DFT results

KTlI2 (Cm) by r²SCAN => mass density 4.29 g/cm3, E_coh per atom 2.56 eV per atom
Cu3Au-type MgPt3 by r²SCAN => mass density 16.70 g/cm3, formation energy with respect to competing phases -45 meV/atom, E_coh per atom 5.31 eV per atom, N(EF) 0.94 per eV per atom